According to RPBE//r2SCAN+rVV10, the reaction 1/2 F2(g) → F(surface) on initially unpassivated rhodium (111) surface with fluorine adsorbed to an areal density of 16.1 atoms/nm² (periodic surface cell, 0.75 nm² in area) (remark: r2SCAN+rVV10 missed its lab check; a rebuilt layer, which a real surface needn't reach; r2SCAN+rVV10's magnetism here may be an artefact) has an integral reaction energy at this coverage, averaged from zero coverage of -1.84 eV and a mean differential reaction energy over the coverage step from 12.1 per nm² to this coverage of -1.51 eV.
According to rev-vdW-DF2, HCOOH on Ir(111) with 1.9 preadsorbed MeCp ligands per nm² (slab area 1.61 × 10⁻¹⁴ cm² per cell) (remark: this method missed its lab check on clean surfaces; the clean surface's cell may differ in width) has a ΔΔE_ads vs. clean surface (positive = weaker binding) of 0.13 eV.
At the r2SCAN+rVV10 level, C<sub>2</sub>H<sub>6</sub> on amorphous Al<sub>2</sub>O<sub>3</sub> (7.2 F per nm²) (0.90 intact molecules per nm²) (remark: one small patch, and a learned potential made the glass; the surface is metastable, as it has a lower form) shows a surface distortion energy of 0.05 eV, an adsorbate distortion energy of 0.02 eV, an interaction energy between the distorted adsorbate and distorted surface of -0.44 eV and a ΔE<sub>c</sub>,nl on adsorption (nonlocal dispersion term) of -0.16 eV.
At the HSE06 on r2SCAN geometries level, an In atom (bonded to 6 O; 3.34 Å from the defect) at an O vacancy holding two H (charge +2; as one H on metal and a hydroxyl; the missing O was bonded to 1 In and 2 Ga; nearest metals Ga at 1.8 Å, Ga at 2.0 Å, In at 2.6 Å, In at 3.3 Å and In at 3.3 Å) in amorphous In-Ga oxide (In:Ga = 2:1) (remark: such values missed their lab check, which had only other elements; a learned potential made the glass; includes a lasting rearrangement of the glass) shows a ¹¹⁵In NQCC (C_Q) of 129 MHz.
According to LAK on r2SCAN geometries, an O atom (neighbours Ga at 1.85 Å (which has 4 O), In at 2.14 Å (6 O), In at 2.26 Å (6 O); 2.76 Å from the defect) at an O vacancy with one H 2.8 Å away (charge 0; as H on metal; the missing O was bonded to 2 In and 1 Ga; the metals nearest to the vacant site are Ga at 1.8 Å, Ga at 2.3 Å, In at 2.4 Å, Zn at 2.5 Å and In at 2.9 Å) in a-In–Ga–Zn–O with cation ratio In:Ga:Zn = 4:2:3 (remark: not checked against measurements; a learned potential made the glass; it may ionize in a larger cell; this form is never the stable one in HSE06) has a ¹⁷O Fermi contact term of -40.7 MHz, a smallest-magnitude principal value of the ¹⁷O hyperfine tensor of -33.8 MHz, a ¹⁷O hyperfine principal value (intermediate in magnitude) of -34.1 MHz and a largest-magnitude principal value of the ¹⁷O hyperfine tensor of -54.3 MHz.
According to r2SCAN+rVV10, one HF molecule in amorphous GeO<sub>2</sub> network (guest in the most stable position of one cell, its centre 2.63 Å from the nearest atom of the empty glass, nearest guest–host pair H–O at 1.72 Å) (remark: not checked against measurements; a learned potential made the glass) has an E<sub>sol</sub> (vs. free gas, < 0 if bound) of -0.79 eV and an E<sub>sol</sub>(with ZPE) − E<sub>sol</sub>(without ZPE) of 0.07 eV.
At the DFT-HSE06 level, La on Zr's site next to interstitial H in ZrSiO4 (space group I41/amd) (charge -1, spin 1/2, about C1 symmetry, nucleus: La with 8 O at 2.31 to 2.57 Å, part of the defect, 3.74 Å from the atom with the most spin) (remark: hardly checked against measurements for such a metal; this charge is never the stable one; the isotropic part lacks core polarization) shows a ¹³⁹La isotropic hyperfine coupling constant of -0.62 MHz and a b(¹³⁹La) (A∥ = a<sub>iso</sub> + 2b) of 0.31 MHz.
According to r2SCAN with half a core hole, an O atom (neighbours Ga at 1.89 Å (which has 4 O), In at 2.06 Å (5 O), In at 2.16 Å (6 O)) in amorphous InGaZnO4 of low density (5.53 g/cm³) (defect-free, quenched sample 6, 1 eV broadening, energy scale calibrated to ZnO's measured peak) (remark: not checked against measurements; a learned potential made the glass) has a σ<sub>peak</sub> (O K-edge absorption, 1st of 3 peaks) of 1.15 Mb, an O K-edge XAS intensity at the top of peak 2 of 3 (as a cross section) of 1.07 Mb and an O K-edge XANES peak cross-section (peak 3 of 3) of 0.47 Mb.